Simulation summary

Crystal, Symmetry, Method, Result
BiSn2Au4Sb, I4/mmm, r²SCAN, interband contribution to ε2 at 0.5 eV 64; interband contribution to ε2 at 0.75 eV 43; interband contribution to ε2 at 1 eV 33; interband contribution to ε2 at 1.25 eV 28; interband contribution to ε2 at 1.5 eV 25; interband contribution to ε2 at 2 eV 24
Au6Cu5As, Immm, r²SCAN, interband contribution to ε2 at 0.5 eV 107; interband contribution to ε2 at 0.75 eV 89; interband contribution to ε2 at 1 eV 58; interband contribution to ε2 at 1.25 eV 35; interband contribution to ε2 at 1.5 eV 25; interband contribution to ε2 at 2 eV 16
Hf8C4N3, C2/m, r²SCAN, interband contribution to ε2 at 3 eV 7.4; interband contribution to ε2 at 5 eV 7.0
Mg5AgAu2, Pbam, r²SCAN, interband contribution to ε2 at 0.5 eV 130; interband contribution to ε2 at 0.75 eV 83; interband contribution to ε2 at 1 eV 49; interband contribution to ε2 at 1.25 eV 29; interband contribution to ε2 at 1.5 eV 15; interband contribution to ε2 at 2 eV 9.2
ReEr2C2, Pnma, r²SCAN, interband contribution to ε2 at 3 eV 12; interband contribution to ε2 at 5 eV 6.7
Zn6TiSc, P-6m2, r²SCAN, interband contribution to ε2 at 0.5 eV 74; interband contribution to ε2 at 0.75 eV 66; interband contribution to ε2 at 1 eV 44; interband contribution to ε2 at 1.25 eV 29; interband contribution to ε2 at 1.5 eV 19; interband contribution to ε2 at 2 eV 17
Pt4Pd3Sb, I4/mmm, r²SCAN, interband contribution to ε2 at 0.5 eV 116; interband contribution to ε2 at 0.75 eV 84; interband contribution to ε2 at 1 eV 75; interband contribution to ε2 at 1.25 eV 55; interband contribution to ε2 at 1.5 eV 38; interband contribution to ε2 at 2 eV 23
Y6Si2AsTe3, C2/m, r2SCAN+rVV10, interband contribution to ε2 at 3 eV 8.3; interband contribution to ε2 at 5 eV 10
RhRuNbGe, I-4m2, r²SCAN, interband contribution to ε2 at 3 eV 28; interband contribution to ε2 at 5 eV 12
PdNi3Y4, Pm, r²SCAN, interband contribution to ε2 at 0.5 eV 48; interband contribution to ε2 at 0.75 eV 51; interband contribution to ε2 at 1 eV 33; interband contribution to ε2 at 1.25 eV 31; interband contribution to ε2 at 1.5 eV 25; interband contribution to ε2 at 2 eV 19
Zn6AgNi5, Cmmm, r²SCAN, interband contribution to ε2 at 0.5 eV 24; interband contribution to ε2 at 0.75 eV 22; interband contribution to ε2 at 1 eV 20; interband contribution to ε2 at 1.25 eV 19; interband contribution to ε2 at 1.5 eV 18; interband contribution to ε2 at 2 eV 12
Eu2PBr, R-3m, r2SCAN+rVV10, interband contribution to ε2 at 3 eV 4.7; interband contribution to ε2 at 5 eV 4.7